Computed values

| Formula | Symmetry | Case | Theory | Surface energy γ [J/m^2] |
|---|---|---|---|---|
| CuMn3F8 (001) | C2/m | - | r2SCAN+U | 0.40 |
| Ba3SiSe5 | I4/mcm | (301) surface | r2SCAN | 0.45 |
| TaNb7Mn16Sn8 (311) | Fm-3m | - | r2SCAN | 1.55 |
| Th5Co2Pd13 (001) | C2/m | no spin | r2SCAN | 1.42 |